We ran r2SCAN+rVV10 on a neutral Ge vacancy in Si2GeSn (Pmm2) (32-atom cell) and found that its calculated gap between filled and empty levels is 0.000 eV.
When a neutral Nb vacancy (next to 4 C and 2 O) in Nb2OC (Imm2) (36-atom cell) is calculated with hybrid DFT (HSE06) (remark: doubtful: the step to a band edge, which was taken from another method's bands, may not hold here), the calculated gap between filled and empty levels is 0.000 eV.
We ran DFT (r2SCAN) on Bi_As in gray As (R-3m) (1 out of 32) and found that its calculated gap between filled and empty levels is 0.000 eV.
We ran optB88-vdW on neutral Sn_Hg in SnHgNP (P3m1) (supercell size: 36 atoms) and found that its calculated gap between filled and empty levels is 0.000 eV.
When neutral Ti_Pt in half-Heusler SnPtTi (supercell size: 24 atoms) is calculated with DFT (PBE), the calculated gap between filled and empty levels is 0.000 eV.
We ran AM05 on Ge substituting for Si in SrSi2 (P4132) (12.5% Ge) and found that its calculated gap between filled and empty levels is 0.075 eV.
We ran LDA (VWN) on Bi_Ti in 1T-TiS2 (+1% biaxial strain in the (0001) plane, 1/9 doping) and found that its calculated gap between filled and empty levels is 0.000 eV.
When Hf_Zr (3-fold site) in WZrN2 (P3) (1 out of 9) is calculated with AM05, the calculated gap between filled and empty levels is 0.000 eV.